Computed values

Task: estimate the r²SCAN result for perovskite SrTaO₂N (110) (O termination above Ta₂N₂, from the bulk band edges).
Answer: ionization potential 5.48 eV

Task: estimate the r²SCAN result for an isolated Ir impurity in Cu₃Sn (space group P6₃/mmc, hexagonal) (remark: it replaces Cu).
Answer: solution energy E_sol at solute saturation 0.81 eV and ΔV 2.6 Å³ per solute atom

Q: What does HSE give for the point defect N_Se in Cd₄BeSe₅ (space group I-4, tetragonal) (Wyckoff site 8g, x = 0.09, y = 0.82, z = 0.78)?
A: The (+/-) CTL above the VBM is 0.35 eV and the (+/-) CTL below the CBM is 1.63 eV.

Q: What does r²SCAN give for Nb₄FeP (110) (space group P4/mcc, tetragonal) (half a plane of Nb termination above Nb)?
A: The magnetic moment within the atomic spheres of the uppermost Fe atoms is 0.51 μB.

Task: estimate the HSE result for the (010) surface of FePSe (space group P21/c) (ending in PSe over Fe, from the bulk band edges).
Answer: ionization potential 5.57 eV

Task: estimate the HSE result for KGeF₃ (space group P2₁/m, monoclinic).
Answer: calculated energy band gap of an isolated layer 5.70 eV

Q: What does r2SCAN+rVV10 with HSE06 band edges give for Ge2SiS4 (space group P21/c)?
A: The n-type pinning energy below the conduction band minimum is 1.37 eV.

Task: estimate the r2SCAN with HSE06 band edges result for the point defect Cr_Ag in Ag₆SiO₄(SeO₄) (space group I4₁/amd, tetragonal) (16f site at (0.2, 0, 0)) (remark: further charges may be stable).
Answer: unpaired electron count at charge +1 4

Task: estimate the r2SCAN+rVV10 result for BaSrNiCu (space group R3m).
Answer: monolayer thickness between outermost atomic centers 3.94 angstrom, lattice strain on going from bulk to free-standing monolayer 0.6 %, interlayer spacing in the crystal 8.07 angstrom and closest interlayer contact distance 4.72 angstrom

Q: What does r²SCAN give for half-Heusler TiNiSn (100) (half a plane of Ni termination above TiSn, from the bulk band edges)?
A: The electron affinity χ is 3.88 eV.

Q: What does r2SCAN with HSE06 band edges give for Si on Ga's site in SrGaTaO5 (space group C2/c) (remark: further charges may be stable)?
A: The photoluminescence linewidth at room temperature for recombination of a valence-band hole with the defect in charge state 0 is 0.66 eV.

Q: What does r2SCAN with HSE06 band edges give for Be on B's site in LuBi(BO3)2 (space group R-3) (in the growth that favours it most)?
A: The midgap formation energy is 0.07 eV.

Task: estimate the r²SCAN result for the Ca_La–V_O complex in rhombohedral LaAlO₃.
Answer: minimum computed energy of the pair at 4.56 Å relative to the pair at its shortest separation (total charge +1) 0.13 eV, minimum computed energy of the pair at 4.64 Å relative to the pair at its shortest separation (total charge +1) 0.11 eV, minimum computed energy of the pair at 4.65 Å relative to the pair at its shortest separation (total charge +1) 0.13 eV and minimum computed energy of the pair at 4.74 Å relative to the pair at its shortest separation (total charge +1) 0.11 eV

Q: What does r²SCAN give for Co₃CdN (110) (space group Pm-3m, cubic) (half a plane of Co termination above CoCdN)?
A: The surface formation energy is 1.72 J m-2.

Task: estimate the HSE result for the (10-11) surface of CaP (space group P-62m) (ending in half a plane of Ca over CaP, from the bulk band edges).
Answer: ionization potential 2.93 eV

Task: estimate the r2SCAN+rVV10 result for Nb₅S₂ (space group I4/mmm, tetragonal).
Answer: dNN(Nb–S) 2.52 angstrom and closest Nb–Nb contact distance 2.85 angstrom

Q: What does r²SCAN give for CsCl-type VMn (100) (Mn termination above V)?
A: The work function φ is 3.81 eV.

Task: estimate the r2SCAN+rVV10 with HSE06 band edges result for the point defect P_S in CdS (space group P6₃mc, hexagonal) (Wyckoff position 2a (0, 0, 0.19)).
Answer: (2+/+) CTL above the VBM 0.26 eV, (2+/+) CTL below the CBM 1.93 eV, (0/-) CTL above the VBM 1.03 eV and (0/-) CTL below the CBM 1.16 eV

Q: What does HSE give for O vacancy in K2SrP4O12 (space group I-4) (site 8g at 0.19 0.75 0.34) (remark: further charges may be stable)?
A: The (2+/0) CTL above the VBM is 2.60 eV and the (2+/0) CTL below the CBM is 5.04 eV.

Task: estimate the HSE result for the N_O–V_O complex in hexagonal GeO₂ (remark: N_O–v_O(-1) has rearranged away from the named sites).
Answer: binding energy (positive means attraction) for N_O′ + V_O× ⇌ (N_O–V_O)′ 0.66 eV

Task: estimate the r²SCAN result for Sc₂Nb₃Si₄ (001) (space group Pnma, orthorhombic) (Sc₂Nb₂ termination above Si).
Answer: outward shift δz of outer Nb atoms with respect to mid-slab -0.15 angstrom and outward shift δz of outer Sc atoms with respect to mid-slab -0.24 angstrom

Q: What does r2SCAN+rVV10 with HSE06 band edges give for Bi on Te's site in Bi2WO4(TeO3)2 (space group C2/c)?
A: The unpaired electron count at charge +2 is 1, the unpaired electron count at charge +1 is 0.00 and the unpaired electron count at charge -1 is 0.00.

Q: What does HSE give for MgAu₂F₈ (11-1) (space group C2/m, monoclinic) (F termination above F, Au (out of AuF), F (out of AuF), F and Mg, from the bulk band edges)?
A: The ionization potential is 9.63 eV.

Task: estimate the r²SCAN result for a substitutionally disordered alloy of RuGa₀.₂₆₇Al₀.₇₃₃ (space group Pm-3m, cubic).
Answer: mean first-shell distance R for Ru–Al pairs 2.59 angstrom and mean first-shell distance R for Ru–Ga pairs 2.58 angstrom